Computed values

Formula, System, Method, Remark, Stable charge state across the In0.5Ga0.5As band gap [e]
Ga dangling bond (backed by two As and one O) with an added Cl near the Al2O3/cation-terminated In0.5Ga0.5As(001) interface, "in the In0.5Ga0.5As layer, 0.3 Å from its lower cation-terminated (001) boundary with Al2O3 (interface 2)", TASK, one site in one model; shallow levels aren't counted; a lower structure may be missing; the passivant also bonds to other atoms, 0.00